According to TASK, interstitial H near the interface of Al2O3 on As-terminated In0.5Ga0.5As(001) (in In₀.₅Ga₀.₅As at a distance of 1.2 Å from its lower As-terminated (001) interface with Al₂O₃ (no. 2), 1-fold As-coordinated at q = +1, 1-fold at q = -1) (remark: one site in one model; shallow levels aren't counted; includes a wider rearrangement of the stack) has an equilibrium trap charge state with the Fermi level at Ev of In₀.₅Ga₀.₅As of 1 e and a stable charge q at the In₀.₅Ga₀.₅As conduction-band edge Fermi level position of -1 e.
According to DFT-r2SCAN, a near-interface Si dangling bond with one Ge and two Si back-bonds under HfO₂/SiO₂ on Si-strained Si₀.₅Ge₀.₅(001) (0.6 Å into the Si0.5Ge0.5 from interface 4, the lower (001) face of Si0.5Ge0.5 against SiO2, total charge 0, reaction: Si• + H2 → Si-H + H) (remark: one path at one site in one model; the released atom ends up bonded, not free; the products have a lower arrangement; the same calculation in HSE06 missed its lab check) has an EFS relative to neutral DB + H₂(g) of 0.50 eV.
At the harmonic transition-state theory on RPBE//rev-vdW-DF2 level, the reaction CCHCC* → CHC* + C2* on Si-terminated PtSi(011) (axes b < a < c) shows a log10 of the forward rate constant in s⁻¹ at 200 °C of -7.3, a log10 of the forward rate constant in s⁻¹ at 300 °C of -3.7, a log10 of the forward rate constant in s⁻¹ at 400 °C of -1.1 and a log10 of the reverse rate coefficient in s⁻¹ per surface site at 300 °C, for unit coverages of the reacting species of 3.9.
At the PBE0-D3(BJ) level, the gas-phase reaction La(NEtMe)3 → LaH(NEtMe)2 + MeN=CHMe (remark: not checked against measurements; the saddle lies below the separated products) shows a one-step enthalpy of the transition state relative to the reactants at 298 K of 95.4 kJ/mol and a STS − S_reactants at 298 K and 1 bar, single step of -5 J/(mol K).
At the optB88-vdW//r2SCAN+rVV10 level, HfCl4 adsorbed on a full inhibitor layer of benzenethiol (bound by PhSH → C6H5* + S* + ½ H2; 1.9 per nm²), less one molecule per cell, on bare Ru(0001) slab (surface cell area 1.57 nm²) (remark: not checked against measurements) shows a ΔE_ads for the molecularly adsorbed state (negative = stable) of -2.37 eV.
According to DFT-HSE06, interstitial Ru in cubic BAs (space group F-43m) (remark: a lower state may be missing; this method missed its lab check on levels) has a full width at half maximum of the emission band at 300 K for electron capture at charge +1 of 0.30 eV.
At the HSE06-D3(BJ)//r2SCAN+rVV10 level, the reaction Ru(tmm)(CO)3 → Ru(tmm)(CO)2* + CO (Ru(tmm)(CO)3 = tricarbonyl(trimethylenemethane)ruthenium) at a full inhibitor layer of acetylacetone (enol) (bound by Hacac + OH* → C5H7O2* + H2O; 3.1 per nm²) on amorphous Ta2O5 with 4.7 OH per nm² (1.27 nm² cell) (remark: not checked against measurements; an unconfirmed saddle; one patch of a glass that a learned potential made; the slab has a lower form) shows an apparent activation energy relative to the separated reactants of 1.31 eV, a ΔE‡ (from the adsorbed state) of 2.05 eV and a shift of the transition-state energy by the inhibitor, inhibited less uninhibited surface, each at its best site of 0.66 eV.
According to HSE06 ΔSCF on r2SCAN+rVV10 geometries, an F atom (bonded to 3 Mg of the surface; accepting an H bond from O) of reacted HF (split into F (on Mg) and H2O (with OH from the slab, with no bond to the surface)) on MgO(111) after surface hydroxylation, with 13.1 OH/nm² in bridging positions (at a coverage of 1.09/nm²) (remark: its lab check passed, but had no case like this; other products may be lower) has a F 1s binding energy (referenced to the vacuum level of the adsorbate-free surface, calibrated to one measured line) of 688.01 eV.
At the PBEsol (partly with r2SCAN force constants) + T-matrix and Boltzmann transport level, interstitial Zn in C (space group Fd-3m) (neutral, 1e20 defects/cm³, 300 K, relaxation-time approximation) (remark: the same calculation in r2SCAN missed its lab check; from a small supercell, whose images affect the defect strongly) shows a frequency up to which the spectral thermal conductivity integrates to 50% of κ_lat of 4.7 THz and a phonon mean free path at 50% cumulative thermal conductivity of 750 nm.
According to r2SCAN-D4//PBE0-D3(BJ), gaseous TiBr2 has an EBS − ET (broken-symmetry singlet vs triplet) of 45.2 kJ/mol.
At the PBEsol on HSE06 geometries level, the nitrogen-carbon pair (N(O)–C(O)) in m-HfO₂ (charge +2, spin 1/2, on the O site with 3 Hf at a mean 2.08 Å and the O site with 3 Hf at a mean 2.08 Å, about C1 symmetry, nucleus: Hf with 6 O at 2.03 to 2.25 Å and 1 C at 2.38 Å, 2.38 Å from the atom with the most spin) shows an integrated spin magnetization in the atom's Voronoi volume of 0.051 electrons.
According to DFT-HSE06, a substitutional boron impurity at the beryllium site in bromellite (BeO) (most stable geometry for each charge state) (remark: not checked against measurements) has a relaxation volume (charge state -1, electron reservoir at the VBM) of 5.5 Å3, a charge-state -1 relaxation volume, Fermi level pinned to the conduction band edge of -2.5 Å3, a formation energy shift per percent of tensile biaxial (001) strain, q = -1, at EF = EV of -195 meV/%, a strain derivative of the defect formation energy for uniaxial stress along [100] (tensile strain positive), charge state -1, EF at the VBM, minimum over defect orientations of -107 meV/% and a strain coefficient of the formation energy (tension positive) for uniaxial loading along [100] with free lateral relaxation, most positive over orientations, charge -1, Fermi level at EV of -5 meV/%.
At the B2GP-PLYP-D3(BJ)//ωB97X-D3(BJ) level, the gas-phase dissociative ionization e⁻ + InCl2(OMe) → InCl2⁺ + OCH3 + 2 e⁻ (remark: not checked against measurements) shows a thermodynamic threshold (T = 0 K) of 11.01 eV.
According to DFT-r2SCAN, an H atom (neighbours Ga at 1.60 Å (which has 3 O), Ga at 2.00 Å (3 O); nearest O at 2.62 and 2.83 Å) at an O vacancy holding one H (charge 0; as H on metal; the missing O was bonded to 3 Ga; nearest metals Ga at 1.6 Å, Ga at 2.1 Å, Ga at 2.1 Å, Zn at 3.4 Å and Ga at 3.5 Å) in amorphous gallium zinc oxide with an atomic Ga:Zn ratio of 2:1 (remark: not checked against measurements; a learned potential made the glass; this form is never the stable one in HSE06) has a ¹H isotropic hyperfine coupling constant of 75.8 MHz, a ¹H A-tensor principal value (smallest by absolute value) of 65.4 MHz, a principal hyperfine parameter Aii of ¹H (second largest in magnitude) of 67.1 MHz and a largest-magnitude principal value of the ¹H hyperfine tensor of 94.9 MHz.
At the DFT-r2SCAN level, H at an interstitial site in amorphous In-Ga oxide (In:Ga = 1:1 at. ratio) (charge +1, hydroxyl configuration, O coordinated to Ga at 1.87 Å and In at 2.16 Å, second-nearest O to H at 1.6 Å) (remark: a learned potential made the glass; this method's wavenumbers just missed their lab check) shows a harmonic ν(O-H) of 3074 cm⁻¹, a r(O–H) of 0.996 angstrom and a Bader atomic charge of H of 0.62 e.
At the LC-ωPBE-D3(BJ)/SMD//B3LYP-D4 level, Si-Si scission by HF₂⁻(aq) (Si model cluster: Si(OH)₃-SiH₃) (associative attack at 1 molar etchant, with 4 more water molecules included explicitly) (remark: this method missed its lab check; the change with temperature is unreliable) shows a per-bond log10 TST rate (rate in s⁻¹) for 1 M etchant at T = 80 °C of 0.7.
According to RPBE//rev-vdW-DF2, AlCl adlayer on the Co(0001) surface (supercell area of 0.85 nm²) (remark: not checked against measurements) has an average binding energy per adsorbate at 1.2 per nm², with negative meaning bound of -2.24 eV, an average binding energy per adsorbate at 5.9 per nm², with negative meaning bound of -2.19 eV, an average binding energy per adsorbate at 7.1 per nm², with negative meaning bound of -2.18 eV, an average binding energy per adsorbate at 8.2 per nm², with negative meaning bound of -2.13 eV, an average binding energy per adsorbate at 9.4 per nm², with negative meaning bound of -2.08 eV and an average binding energy per adsorbate at 10.6 per nm², with negative meaning bound of -1.87 eV.
According to r2SCAN ΔSCF, the sulfur-aluminum pair (S(O)–Al(Si)) in α-quartz SiO₂ (space group P3₂21, No. 154) (charge +1, atom: O with 1 Si at 1.73 Å, 1 S at 1.79 Å and 1 Al at 1.87 Å, 1.2 Å from the defect) (remark: such values missed their lab check) has an O 1s core-level binding energy shift from the defect-free crystal of 2.31 eV, an initial-state contribution to the O 1s core-level shift relative to the perfect crystal of 3.23 eV and a final-state contribution to the O 1s core-level shift relative to the perfect crystal of -0.92 eV.
According to r2SCAN+rVV10, P42/nmc tetragonal ZrO₂ containing 6.25% gadolinium and 6.25% niobium on the metal sites (zero pressure, one Zr₂₈Gd₂Nb₂O₆₄ SQS) (remark: not checked against measurements) has a Hill bulk modulus, BH of 188 GPa and a G_VRH of 65 GPa.
At the r2SCAN + T-matrix and Boltzmann transport level, Ta on Ge's site in diamond-cubic Ge (space group Fd-3m) (charge -1, 2 unpaired electrons, no free-carrier scattering, 1e20 defects/cm³) (remark: this method missed its lab check on dopants that give free carriers; leaves out scattering by the defect's spin or reorientation) shows an average mass-only phonon-defect scattering rate at 0.5 THz of 0.026 ns⁻¹, an average mass-only phonon-defect scattering rate at 1 THz of 0.59 ns⁻¹, an average mass-only phonon-defect scattering rate at 1.5 THz of 7.6 ns⁻¹, an average mass-only phonon-defect scattering rate at 2 THz of 55 ns⁻¹, an average mass-only phonon-defect scattering rate at 3 THz of 21 ns⁻¹ and an average mass-only phonon-defect scattering rate at 4 THz of 8.4 ns⁻¹.
According to DFT-r2SCAN, a Zn atom (bonded to 3 O; to 4 O without the defect; 3.14 Å from the defect) at interstitial H (charge -1; as a hydroxyl; nearest metals In at 2.7 Å, In at 2.8 Å, In at 2.9 Å, In at 3.0 Å and Zn at 3.1 Å) in amorphous In-Ga-Zn oxide (In:Ga:Zn = 3:1:1) (remark: such values missed their lab check; a learned potential made the glass; metals trap two of the electrons, and in HSE06 such forms are almost never as stable as charge +1; includes a lasting rearrangement of the glass) has a C_Q(⁶⁷Zn) of 27.4 MHz and an electric field gradient asymmetry parameter of 0.27.
At the r2SCAN+rVV10 level, NH₂ on W(110) with one threefold-hollow O per two surface W atoms in a (2×1) arrangement (molecular adsorption, coverage 0.88 nm⁻²) (remark: not checked against measurements) shows an electronic adsorption energy ΔE_ads, exothermic negative of -3.69 eV.
According to HSE06 on r2SCAN geometries, a Zn atom (bonded to 5 O at 1.94 to 2.33 Å) in amorphous InGaZnO₄ (a-InGaZnO₄) (melt-quench model no. 5, without defects) (remark: such values missed their lab check; a learned potential made the glass) has a C_Q(⁶⁷Zn) of -32.7 MHz.
At the DFT-HSE06 level, carbon at an interstitial site in cristobalite-like GeSe₂ (space group I4̄2d, No. 122) (remark: a lower state may be missing; a further charge may be stable; this method missed its lab check) shows a maximum stable charge state, q_max of 2 e.